Simulation summary

Compound & System & Theory & Remark & avg. ICOHP (Au–Au back bonds, intact), before modification, surface Au binding 1 added H [eV] & avg. ICOHP (Au–Au back bonds, intact), after modification, surface Au bound to 1 added H [eV] \\
\hline
H-adsorbed Au(100) (θ = 17.8 H/nm², initially adsorbate-free surface) & simulation cell with a 1.34 nm² cross-section parallel to the surface & r²SCAN+rVV10 & a rebuilt layer, which a real surface needn't reach; from a provisional projection & -0.68 & -0.68 \\